Compound, System, Functional, Remark, Result
electron-induced loss of a singly charged fluorine cation from gas-phase GeF2I2 leaving neutral GeFI2 and 2 free electrons, -, r2SCAN-D4//ωB97X-D3(BJ), not checked against measurements, thermochemical threshold energy at 0 K 22.37 eV
a-InGaZnO (In:Ga:Zn = 1:4:1), "O atom (bonded to 1 In, 1 Ga and 1 Zn; 3.36 Å from the defect) at an O vacancy (charge 0; the missing O was bonded to 1 In and 2 Ga; nearest metals In at 1.1 Å, Ga at 1.5 Å, Ga at 3.2 Å, Ga at 3.3 Å and Ga at 3.4 Å)", r²SCAN, not checked against measurements; a learned potential made the glass; includes a lasting rearrangement of the glass; with the core hole its sign may differ, initial-state O 1s binding-energy shift (relative to its element's mean in the defect-free film) -0.20 eV; initial-state O 1s binding-energy shift (relative to the same atom without the defect) 0.11 eV